[GGA-PBEsol] ZrTi3O8 (Pm), neutral O vacancy (site 8 of 8), 24-atom cell: calculated widest band gap in the vicinity of the Fermi level = 2.325 eV, calculated gap between the highest occupied and lowest unoccupied levels = 0.476 eV
[r²SCAN] MnFe2Ni9 (P4/mmm), Li substituting for Ni (site 4 of 4), 11.1% Li: density of states N(E) averaged over approximately E_F ± 0.4 eV = 0.487 states/eV per atom, spin polarization near E_F = -43.22 %, total spin moment m_s of the cell = 14.95 Bohr magnetons, largest local spin magnetic moment μ_spin = 3.709 Bohr magnetons
[PET-OMAD-S (machine-learned potential)] hexagonal N2 Ta1 W1 (No. 187): volume = 10 Å³ per atom
[DFT-LDA] rhombohedral Pb4 Se5 Sn1 (No. 166): formation energy per atom = -0.5 eV atom⁻¹